Gd2AlGe2 (space group C2/c) by DFT (r2SCAN) → formation energy -0.79 eV/atom
NaLiCaCl4 (space group Imma) by r2SCAN+rVV10 → formation energy -2.40 eV/atom
Rb2Nd2NpS6 (space group C2/m) by r2SCAN+rVV10 → formation energy -2.04 eV/atom
BaNi3Si2 (space group C2/m) by DFT (r2SCAN) → formation energy -0.44 eV/atom
LaPd7P2 (space group I4/mmm) by DFT (r2SCAN) → formation energy -0.62 eV/atom
Ba2CeNbO6 (space group C2/m) by r2SCAN+U → formation energy -3.40 eV/atom
ScFe6Ge6 (space group P6/mmm) by DFT (r2SCAN) → formation energy -0.21 eV/atom
C19H11N3 (space group P-1) by r2SCAN+rVV10 → formation energy 0.18 eV/atom